Simulation summary

Crystal & Symmetry & Case & Theory & Remark & Result \\
\hline
α-quartz SiO2 & P3221 & interstitial B, net spin 0 μB at charge +3 and 1 μB at charge +2 & HISS & one charge is never the lowest (negative U); an unsure charge correction; from an extrapolated curve; such values missed their lab check & E(q = +2, R_eq of q = +3) − E(q = +2, R_eq of q = +2) 3.68 eV \\
β-trisilicon tetranitride & P63/m & defect pair of hydrogen in an interstitial position and a missing silicon atom, total spin moment of 0 μB in the -1 charge state and 1 μB in the -2 charge state, with a metastable structure in the -2 charge state & DFT-r2SCAN & one charge is never the lowest (negative U); such values missed their lab check & E(q = -2, R_eq of q = -1) − E(q = -2, R_eq of q = -2) 3.13 eV \\
β-Ga2O3 & C2/m & N on O's site next to a vacancy of Ga, on the Ga site with 4 O neighbours at a mean 1.84 Å and the O site with 3 Ga neighbours at a mean 1.87 Å, net spin 1 μB at charge -1 and 0 μB at charge -2, in a metastable form at charge -2 & DFT-r2SCAN & one charge is never the lowest (negative U); a lower electronic state was found; such values missed their lab check & E(q = -1, R_eq of q = -2) − E(q = -1, R_eq of q = -1) 1.60 eV; HR factor, q = -1, starting at the q = -2 geometry 56; ħΩ (charge -1, -1/-2 configuration coordinate) 25 meV; E(q = -2, R_eq of q = -1) − E(q = -2, R_eq of q = -2) 1.39 eV; HR factor, q = -2, starting at the q = -1 geometry 42; ħΩ (charge -2, -1/-2 configuration coordinate) 28 meV \\
elemental silicon & - & defect pair of sodium in an interstitial position and a zinc substitutional, net spin moment: 1 μB for charge 0, 0 μB for charge -1 & DFT-HSE06 & from an extrapolated curve; such values missed their lab check & E(q = 0, R_eq of q = -1) − E(q = 0, R_eq of q = 0) 0.13 eV; HR factor, q = 0, starting at the q = -1 geometry 7.4 \\
4H-carborundum & - & defect pair of a missing silicon atom and phosphorus incorporated on the silicon sublattice, one Si(h) and one Si(k) site, total magnetic moment 3 μB in charge state 0 and 2 μB in charge state -1, metastable configuration for charge -1 & HISS & the spin is unsure; such values missed their lab check & E(q = 0, R_eq of q = -1) − E(q = 0, R_eq of q = 0) 0.42 eV; HR factor, q = 0, starting at the q = -1 geometry 6.1; ħΩ (charge 0, 0/-1 configuration coordinate) 61 meV; E(q = -1, R_eq of q = 0) − E(q = -1, R_eq of q = -1) 0.34 eV; HR factor, q = -1, starting at the q = 0 geometry 5.0; ħΩ (charge -1, 0/-1 configuration coordinate) 60 meV \\
m-zirconium oxide & - & lead incorporated on the zirconium sublattice, net spin moment: 1 μB for charge -1, 0 μB for charge -2 & DFT-HSE06 & one charge is never the lowest (negative U); such values missed their lab check & E(q = -1, R_eq of q = -2) − E(q = -1, R_eq of q = -1) 0.98 eV; HR factor, q = -1, starting at the q = -2 geometry 18; ħΩ (charge -1, -1/-2 configuration coordinate) 48 meV; E(q = -2, R_eq of q = -1) − E(q = -2, R_eq of q = -2) 1.02 eV; HR factor, q = -2, starting at the q = -1 geometry 19; ħΩ (charge -2, -1/-2 configuration coordinate) 47 meV \\
C & Fd-3m & Ag on C's site, net spin 2 μB at charge +1 and 3 μB at charge 0 & DFT-HSE06 & the spin is unsure; such values missed their lab check & E(q = +1, R_eq of q = 0) − E(q = +1, R_eq of q = +1) 0.16 eV; HR factor, q = +1, starting at the q = 0 geometry 4.5; ħΩ (charge +1, +1/0 configuration coordinate) 36 meV; E(q = 0, R_eq of q = +1) − E(q = 0, R_eq of q = 0) 0.15 eV; HR factor, q = 0, starting at the q = +1 geometry 4.4; ħΩ (charge 0, +1/0 configuration coordinate) 34 meV \\
wurtzite beryllium monoxide & - & boron incorporated on the beryllium sublattice, net spin moment: 0 μB for charge +1, 1 μB for charge 0 & DFT-HSE06 & one charge is never the lowest (negative U); such values missed their lab check & E(q = +1, R_eq of q = 0) − E(q = +1, R_eq of q = +1) 3.83 eV \\